{"formula": "MoMnGaC", "sg": "P-3m1", "case": "Cd substituting for Ga, 1 in 8", "xc": "PBEsol", "substitutional energy [eV]": 0.99}
{"formula": "Ba2GeSe4", "sg": "P21/m", "case": "Fe substituting for Ge, 1 in 4", "xc": "PBEsol", "substitutional energy [eV]": 0.87}